First-principles data

crystal; symmetry; case; functional; remark; result
CuScTe2; R3m; -; TPSS; -; electron effective mass 1.81 m_e
AgCu₂; Immm, #71; -; MACE-MPA-0 (machine-learned potential); -; formation energy 0.09 eV/atom
Rb₄BeAs₂; R3̄m, #166; same cell size and shape as Cs₄BeAs₂; HSE06; -; calculated smallest direct gap 1.126 eV
AlInSSe₂; Cc, #9; -; PBEsol; -; formation energy -0.69 eV/atom
Al₂CS; P4̄m2, #115; [001]–[110] shear strain: +6.75%; MS2; -; calculated band gap 0.49 eV
YGaOSe₂; P4/nmm, #129; -; PBEsol; -; calculated smallest direct gap 0.737 eV
GaAl₂NP₂; Imm2, #44; -; PET-OMAD-S+D3(BJ) (machine-learned potential); without LO-TO splitting; highest zone-center phonon 703 cm-1
MgHfN2; R-3m; -; SevenNet-l3i5 (machine-learned potential); -; lowest optical phonon at the zone centre (negative if imaginary) 157.8 cm⁻¹